Computed values

Compound	Symmetry	Method	Photon energy at which the absorption coefficient reaches 10 μm⁻¹ [eV]	R at 589 nm [%]	Real refractive index (589 nm)	k (589 nm)	Real refractive index (193 nm)	k (193 nm)	experiment
TeO2	Pmc21, No. 26	HSE06+D3	4.985	12.13	2.069	0.000	2.554	1.113	TeO2 (amorphous): refractive index = 2.2 (at 589 nm)
MoBaO4	C2/c, No. 15	optPBE-vdW	4.161	13.85	2.186	0.000	2.288	0.760	-